crystal  symmetry  system  functional  MLIP-based SCPH volume V at T = 300 K [Å³ per atom]
Ba3GeO5  I4/mcm, no. 140  temperature: 300  PET-OMAD, anharmonic (SCPH), at 300 K, on a structure that the potential relaxed and DFT didn't  17.33